DFT results

Calculations on Co₂Ni₃Si₁₀ (C2/m, #12) (+2% (001) biaxial strain, out-of-plane dimension fixed) with GGA-PBE yield an average nearest-neighbor distance of 2.343 Å, a minimum first-shell distance around Ni of 2.354 Å and a first-shell Ni bond distance (max.) of 2.413 Å.